a calculation of effective masses (r²SCAN on HSE06's structure, without spin-orbit coupling) predicts that tetragonal potassium palladium(II) chloride [P4/mmm] has a larger of the electron and hole density-of-states effective masses (r2SCAN) of 9.23 m₀.
a calculation of effective masses (r²SCAN on HSE06's structure, without spin-orbit coupling) gives Rb2AgPdCl5 [I4mm] a larger of the electron and hole density-of-states effective masses (r2SCAN) of 2.39 m₀.
a calculation of effective masses (r²SCAN on HSE06's structure, without spin-orbit coupling) gives K2AgPdCl5 [P4/mmm] a larger of the electron and hole density-of-states effective masses (r2SCAN) of 1.23 m₀.
a calculation of effective masses (r²SCAN on HSE06's structure, without spin-orbit coupling) predicts that tetragonal Cs2AgPdCl5 [P4/mmm] has a larger of the electron and hole density-of-states effective masses (r2SCAN) of 3.32 m₀.